DFT results

When an In atom (with a share of the trapped electrons; neighbours O at 2.05, 2.10, 2.16 and 2.28 Å; nearest metal In at 2.77 Å; 5.5 Å from the defect) at interstitial H (charge -1; as a hydroxyl; nearest metals In at 2.5 Å, In at 2.6 Å, In at 2.8 Å, In at 2.8 Å and Zn at 3.4 Å) in a-InGaZnO (In:Ga:Zn = 10:1:1) is calculated with LAK ΔSCF on r²SCAN geometries (remark: not checked against measurements; a learned potential made the glass; it may ionize in a larger cell; metals trap two of the electrons, and in HSE06 such forms are almost never as stable as charge +1; without the cell's charged background, about 0.2 eV higher per unit of positive charge), the In 3d core-level shift (CLS) from the mean In binding energy in the pristine film is -1.01 eV. When an In atom (neighbours O at 2.11, 2.15, 2.17, 2.22, 2.27 and 2.29 Å; nearest metal In at 3.06 Å) in InGaZnO4 with an amorphous structure (defect-free, quenched sample 8) is calculated with HSE06 ΔSCF on r²SCAN geometries (remark: not checked against measurements; a learned potential made the glass), the In 3d core-level shift (CLS) from the mean In binding energy in the pristine film is -0.13 eV. We ran PBEsol ΔSCF on HSE06 geometries on an In atom (bonded to 6 O at 2.06 to 2.37 Å; 7.0 Å into the amorphous In2O3 from the interface) in a stack of amorphous HfO2/amorphous In2O3 heterostructure (remark: atoms' shifts narrowly missed their lab check; one small model of the interface) and found that its In 3d BE shift (reference: mean peak position inside the amorphous In2O3 film) is 0.03 eV, its initial-state shift ΔEB of the In 3d level relative to its mean in the interior of the amorphous In2O3 is 0.03 eV and its final-state screening component of the In 3d XPS shift from the mean line in the bulk-like region of the amorphous In2O3 is 0.00 eV. When an In atom (neighbours O at 2.08, 2.16, 2.22, 2.24 and 2.31 Å; H at 1.96 Å; nearest metal In at 3.04 Å; 1.96 Å from the defect) at an O vacancy holding one H (charge +1; as H on metal; the missing O was bonded to 3 In and 1 Ga; nearest metals In at 2.0 Å, In at 2.2 Å, In at 2.3 Å, Ga at 2.9 Å and In at 3.7 Å) in amorphous indium-gallium oxide (3:1 In:Ga) is calculated with HSE06 ΔSCF on r²SCAN geometries (remark: not checked against measurements; a learned potential made the glass; without the cell's charged background, about 0.2 eV higher per unit of positive charge), the In 3d core-level shift (CLS) from the mean In binding energy in the pristine film is 0.13 eV. When an In atom (with a share of the trapped electrons; neighbours O at 2.09, 2.12, 2.19 and 2.53 Å; nearest metal In at 2.93 Å; 4.32 Å from the defect) at interstitial H (charge -1; as a hydroxyl; nearest metals Ga at 2.5 Å, Ga at 2.6 Å, In at 2.7 Å, In at 2.7 Å and In at 2.8 Å) in amorphous In-Ga-Zn oxide (In:Ga:Zn = 2:1:1) is calculated with HSE06 ΔSCF on r²SCAN geometries (remark: not checked against measurements; a learned potential made the glass; metals trap two of the electrons, and in HSE06 such forms are almost never as stable as charge +1; includes a lasting rearrangement of the glass; without the cell's charged background, about 0.2 eV higher per unit of positive charge), the In 3d core-level shift (CLS) from the mean In binding energy in the pristine film is 0.18 eV. We ran r²SCAN ΔSCF on an In atom (with a share of the trapped electrons; neighbours O at 2.07, 2.11 and 2.16 Å; nearest metal In at 2.80 Å; 1.76 Å from the defect) at an O vacancy (charge 0; the missing O was bonded to 4 In; nearest metals In at 1.8 Å, In at 2.0 Å, In at 2.6 Å, In at 3.0 Å and In at 3.7 Å) in amorphous In2O3 (remark: not checked against measurements; a learned potential made the glass; it may ionize in a larger cell) and found that its In 3d core-level shift (CLS) from the mean In binding energy in the pristine film is -0.28 eV. We ran r²SCAN ΔSCF on an In atom (with a share of the trapped electrons; neighbours O at 2.14, 2.16, 2.21 and 2.21 Å; H at 2.37 Å; nearest metal In at 3.00 Å; 2.37 Å from the defect) at an O vacancy holding one H (charge -1; as H on metal; the missing O was bonded to 2 In and 2 Zn; nearest metals Zn at 1.9 Å, Zn at 2.0 Å, In at 2.2 Å, In at 2.4 Å and Zn at 3.3 Å) in amorphous In-Zn oxide (In:Zn = 1:2) (remark: not checked against measurements; a learned potential made the glass; it may ionize in a larger cell; metals trap two of the electrons, and in HSE06 such forms are almost never as stable as charge +1; without the cell's charged background, about 0.2 eV higher per unit of positive charge) and found that its In 3d core-level shift (CLS) from the mean In binding energy in the pristine film is -0.32 eV. When an In atom (neighbours O at 2.08, 2.20, 2.21, 2.26, 2.27 and 2.27 Å; nearest metal Ga at 3.07 Å) in a-InGaZnO (In:Ga:Zn = 1:3:6) (defect-free, quenched sample 2) is calculated with r²SCAN ΔSCF (remark: not checked against measurements; a learned potential made the glass), the In 3d core-level shift (CLS) from the mean In binding energy in the pristine film is -0.13 eV.